r2SCAN+rVV10 run on orthorhombic RbPbBr3 in Pnma, #62 finished: mean Rb Bader volume = 28.5 Å^3, mean Pb Bader volume = 25.4 Å^3, mean Br Bader volume = 39.8 Å^3
r2SCAN+rVV10 run on monoclinic MgHgSe2 in P2_1/m, #11 finished: mean Mg Bader volume = 6.2 Å^3, mean Hg Bader volume = 25.6 Å^3, mean Se Bader volume = 32.6 Å^3
r2SCAN meta-GGA run on Hf2Pd4In3 in P-3m1 finished: mean Hf Bader volume = 14.2 Å^3, mean Pd Bader volume = 19.9 Å^3, mean In Bader volume = 18.5 Å^3
r2SCAN+rVV10 run on RbPbSb in Pnma finished: mean Rb Bader volume = 30.3 Å^3, mean Pb Bader volume = 37.4 Å^3, mean Sb Bader volume = 47.7 Å^3